Computed values

Task: estimate the r2SCAN+rVV10 result for BaYAuTe<sub>3</sub> [No. 63].
Answer: electron effective mass along a 0.36 mₑ, electron effective mass m<sub>e</sub>* along the c direction 1.3 mₑ and electron effective mass along the b axis 1.7 mₑ